formula  system  method  remark  result
peroxide-type STH defect (q = +2) in a-InGaZnO (In/Ga/Zn = 3/1/2)  on atoms within a few Å of an O site at the top of the valence band, originally bonded to Ga at 1.86 Å, Zn at 1.98 Å, Zn at 2.16 Å, In at 2.21 Å, Fermi level at the conduction band minimum, against the perfect film  DD-PBE0  a learned potential made the glass; not checked against measurements, and a related check on crystals missed; one site in one model  formation energy (charge +2) 3.14 eV
SiBr3 adsorbed on Si-terminated C54-TiSi2(111)  -  optB88-vdW//rev-vdW-DF2  the same calculation in rev-vdW-DF2 missed its lab check  formation energy (against HBr(g), SiH4(g) and H2(g)) -3.46 eV
one added water molecule (whole or as two hydroxyls) in amorphous In-Zn oxide (In:Zn = 1:2)  at a site beside a void where it rests at charge 0 as two hydroxyls, with O bonded to Zn at 1.96 Å, Zn at 1.99 Å, In at 2.21 Å, and O bonded to Zn at 1.95 Å, Zn at 2.11 Å, Fermi level at the conduction band minimum, against water vapour  r²SCAN  a learned potential made the glass; not checked against measurements, and a related check on crystals missed; without dispersion; one site in one model  formation energy (charge 0) -0.96 eV
CN/IrAl(110) with mixed Al/Ir termination  -  r2SCAN+rVV10//rev-vdW-DF2  the same calculation in rev-vdW-DF2 missed its lab check  formation energy (against CH4(g), NH3(g) and H2(g)) 2.39 eV
interstitial F in amorphous Ga-Zn oxide (Ga:Zn = 5:1)  at a site where it rests at charge -1 as a fluoride ion, with F bonded to Ga at 1.95 Å, Zn at 2.02 Å, Fermi level at the conduction band minimum, against ½F2  r²SCAN  a learned potential made the glass; not checked against measurements; one site in one model  formation energy (charge -1) -3.87 eV
Cl occupying the oxygen site in a-InGaZnO₄ cooled from the melt at 270 K/ps  at an O site originally bonded to Ga at 1.90 Å, Ga at 2.04 Å, In at 2.12 Å, In at 2.30 Å, Fermi level at the conduction band minimum, against ½Cl2 and ½O2  r²SCAN  a learned potential made the glass; not checked against measurements; one site in one model  formation energy (charge -1) 3.96 eV
CHCH2OH adsorbed on Ir(111)  -  r2SCAN+rVV10//rev-vdW-DF2  the same calculation in rev-vdW-DF2 missed its lab check  formation energy (against CH4(g), H2O(g) and H2(g)) 1.54 eV
Al(hfac) adsorbed on Cu(111)  hfac: hexafluoroacetylacetonate  optB88-vdW//rev-vdW-DF2  the same calculation in rev-vdW-DF2 missed its lab check  formation energy (against Al(s), H2O(g), CH4(g), HF(g) and H2(g)) 6.99 eV
interstitial F in amorphous In-Ga oxide (In:Ga = 1:1)  at a site where it rests at charge -1 as a fluoride ion, with F bonded to Ga at 1.96 Å, Ga at 1.96 Å, Fermi level at the conduction band minimum, against ½F2  r²SCAN  a learned potential made the glass; not checked against measurements; one site in one model  formation energy (charge -1) -2.76 eV
interstitial O₂ molecule in amorphous In-Ga-Zn oxide (In:Ga:Zn = 3:1:1)  at a site beside a void where it rests at charge 0 as a triplet O2 molecule, with O bonded to In at 2.59 Å, and O bonded to no metal, Fermi level at the conduction band minimum, against O2 gas  HISS  a learned potential made the glass; not checked against measurements, and a related check on crystals missed; without dispersion; one site in one model; includes a lasting rearrangement of the glass  formation energy (charge -1) 0.11 eV; formation energy (charge -2) -0.51 eV
interstitial Cl in amorphous In-Zn oxide (In:Zn = 1:3)  at a site where it rests at charge -1 as a chloride ion, with Cl bonded to Zn at 2.37 Å, Zn at 2.56 Å, Zn at 2.73 Å, Zn at 2.74 Å, Zn at 2.79 Å, Zn at 2.84 Å, Fermi level at the conduction band minimum, against ½Cl2  DD-PBE0  a learned potential made the glass; not checked against measurements; one site in one model; includes a lasting rearrangement of the glass  formation energy (charge -1) -0.22 eV
O interstitial in 3:2:1 (In:Ga:Zn) amorphous In-Ga-Zn oxide  at a site where it rests at charge 0 as a peroxide ion, with O bonded to Ga at 1.97 Å, Ga at 2.02 Å, Zn at 2.15 Å, and O bonded to In at 2.18 Å, Zn at 2.24 Å, Fermi level at the conduction band minimum, against ½O2  HISS  a learned potential made the glass; not checked against measurements, and a related check on crystals missed; one site in one model  formation energy (charge 0) 0.85 eV; formation energy (charge -2) -1.65 eV
atomic H adsorbed on Rh(211)  -  r2SCAN+rVV10//rev-vdW-DF2  the same calculation in rev-vdW-DF2 missed its lab check; the slab's lower magnetic state isn't used  formation energy (against H2(g)) -0.68 eV
N on O's site in amorphous In-Ga oxide (In:Ga = 1:2)  at an O site originally bonded to Ga at 1.84 Å, Ga at 1.88 Å, In at 2.17 Å, Fermi level at the conduction band minimum, against ½N2 and ½O2  HISS  a learned potential made the glass; not checked against measurements, and a related check on crystals missed; a single hole may be bound too weakly; one site in one model  formation energy (charge 0) 4.79 eV
atomic H adsorbed on Al-terminated θ-CuAl2(001) precovered with 2.2 acac per nm²  1.83 nm² cell, acac: acetylacetonate  r2SCAN+rVV10//rev-vdW-DF2  the same calculation in rev-vdW-DF2 missed its lab check on clean surfaces; the layer has a lower arrangement that the search missed  formation energy (against H2(g)) -0.44 eV
WO(OH)Cl2 adsorbed on Si-terminated tetragonal WSi2(112)  -  optB88-vdW//rev-vdW-DF2  the same calculation in rev-vdW-DF2 missed its lab check; the surface itself rearranges  formation energy (against W(s), HCl(g), H2O(g) and H2(g)) -3.67 eV